First-principles data

According to r2SCAN, the NiMn₂GaO₆(11-20) surface [P1] has a surface formation energy of 1.4 J/m^2. At the r2SCAN level, Y₂NiB₁₀ [Pbam] shows a D_calc of 4.51 g/cc, an energy relative to the most stable decomposition products of -25 meV atom⁻¹, an energy of cohesion of 6.31 eV atom⁻¹ and a density of states at the Fermi level of 0.16 per eV per atom. At the r2SCAN level, GeNS [Pbcn] shows a total magnetic moment per atom of 0.0 μ_B/atom. At the r2SCAN level, AgRhO2 [P63/mmc] shows an average volume per atom of 13 Å³/atom. At the r2SCAN+U level, CuPtF₆ [P-1] (remark: the magnetic order is undecided) shows a total magnetic moment per atom of 0.1 μ_B/atom. At the PBEsol level, Mg₃Al₈Si₃P₁₄ [P1] shows a shear modulus of elasticity of 39 GPa and a modulus of elasticity of 101 GPa. At the r2SCAN level, Zn₄SeS₃ [I-42m] shows a D_calc of 4.46 g/cc, an energy relative to the most stable decomposition products of 6 meV atom⁻¹ and an energy of cohesion of 3.10 eV atom⁻¹. According to r2SCAN+U, Fe₂Cr₃O₁₂ [Pbcn] has a D_calc of 3.64 g/cc and an energy relative to the most stable decomposition products of 12 meV atom⁻¹. According to r2SCAN, the Li₂Ti₅N₇(10-2) surface [C2/m] has an electron work function of 3.4 eV. According to r2SCAN+U, MgNiO₂ [R-3m] (temperature: 300) (remark: without scattering by spins) has a phonon thermal conductivity κph in the direction where it is highest, from the Boltzmann equation with r2SCAN+U at room temperature of 27.37 W/(m·K), a κl,avg (300 K, isotopically pure, BTE, r²SCAN+U) of 27.38 W/(m·K), a lattice thermal conductivity along the a axis at room temperature from the Boltzmann transport equation with r2SCAN+U of 27.37 W/(m·K), a r2SCAN+U phonon thermal conductivity in the b direction at room temperature from the Boltzmann transport equation of 27.37 W/(m·K) and a κL along c at room temperature (r2SCAN+U, phonon BTE) of 22.68 W/(m·K). According to r2SCAN, chalcopyrite ZnSnP₂ [I-42d] has a K0 of 74 GPa. Experiment gives it a bulk modulus of 69.4 GPa (chalcopyrite, 298 K). At the r2SCAN+rVV10, for one domain at 0 K level, Na₂SnGeI₃Br₃ [R3] shows an unsigned longitudinal piezoelectric modulus d in the c direction of 83.9 pC/N. According to r2SCAN+rVV10, the PbSn₂GeTe₄(11-1) surface [Pm] (remark: perhaps lowered by a distortion) has a surface formation energy of 0.4 J/m^2. At the a model fitted to full electron-phonon transport (PBEsol, on bands fitted to HSE06's) level, zinc-blende GaAs [F-43m] (carriers: both) shows a maximum n-type power factor (direction-averaged, from a model fitted to full matrix elements) of 30 μW/(cm K²). At the r2SCAN, for the best-conducting or the mean polarisation level, MgPdSn [R-3m] (remark: above a zero of ε1 at 3.03 eV that is too damped to count) shows an energy of the lowest-lying plasmon mode for the most conducting or the mean polarization of 13.42 eV. At the r2SCAN+rVV10 level, TiTeSe₂O₈ [C2/c] shows a shear modulus of elasticity of 37 GPa and a modulus of elasticity of 78 GPa. According to r2SCAN, TiNb₂Mo₃Ga₂ [C2] has a ΔHf of -0.2 eV atom⁻¹. According to r2SCAN, Pm2Si2O7 [P21/c] (remark: 4f moments left out) has a total magnetic moment per atom of 0.0 μ_B/atom. At the r2SCAN+rVV10 level, the (10-17) surface of SiS2F12 [R-3] shows a surface formation energy of 0.2 J/m^2. According to Boltzmann equation in r2SCAN, SnO₂ [Pbca] (temperature: 300) has a Tr(κL)/3 at room temperature from DFT (r2SCAN) and the Boltzmann transport equation of 19.35 W/(m·K), a lattice thermal conductivity along the least conductive direction at room temperature (r2SCAN) of 18.0 W/(m·K), a max-to-min anisotropy ratio of the phonon thermal conductivity at room temperature from r²SCAN BTE calculations of 1.12, a mean phonon Γ/ω at room temperature (r2SCAN BTE) of 0.82 % and a wave-like tunneling fraction of the lattice thermal conductivity at room temperature from the Boltzmann transport equation with r2SCAN of 1.98 %. Measurements on SnO2 (P42/mnm) find a thermal conductivity of 0.311 W/(cm K), or 31.1 W/(m K) (ceramic, 315 K, 98 wt% SnO2, bulk density 6.5 g/cm3). At the r2SCAN level, Co₃Ni₄CuSi₁₆ [R-3m] (spin-orbit: if heavy) shows a r2SCAN electron-phonon resistivity at room temperature in the lowest-resistivity direction, including any SOC correction of 9.65 μΩ·cm, a maximum-to-minimum directional resistivity ratio from r2SCAN with any spin-orbit coupling correction of 1.03, an electrical resistivity due to phonon scattering at 77 K in the Ziman approximation, using r2SCAN with any correction for spin-orbit interaction of 1.01 μΩ·cm, a temperature coefficient of the phonon-limited resistivity at room temperature (r2SCAN, with any spin-orbit correction) of 0.411 % per K, a Drude relaxation time at room temperature (r2SCAN, with any spin-orbit correction) of 24.1 fs and a plasma frequency (r2SCAN, with any SOC correction) of 4.55 eV. According to r2SCAN, LuInN2 [P3m1] has a shear modulus of elasticity of 59 GPa and a modulus of elasticity of 156 GPa. According to r2SCAN, AgAlGe₂As₄ [I-4] has an average volume per atom of 23 Å³/atom. At the r2SCAN+rVV10 level, CaTe [Pm-3m] shows a ΔHf of -1.6 eV atom⁻¹. Measurements on CaTe (Fm-3m) find a formation enthalpy of -272.1 kJ/mol.